Calculations on MoP (P6₃/mmc, #194) (optimized from the NiAs prototype) with LDA (VWN) yield a density of states N(E) averaged over approximately EF ± 0.2 eV of 0.427 states/eV per atom and an avg. Fermi velocity vF of 5.936 10⁵ m/s.